At the r²SCAN level, ThAgPO in P4/nmm shows a bulk elastic modulus of 127 GPa.
At the r²SCAN level, Ba2La2Si4O13 in P-1 shows a bulk elastic modulus of 93 GPa.
At the r²SCAN level, MgPdF6 in P-31c shows a bulk elastic modulus of 50 GPa.
At the r²SCAN level, CsC4O3N2H4I in P-1 shows a bulk elastic modulus of 12 GPa.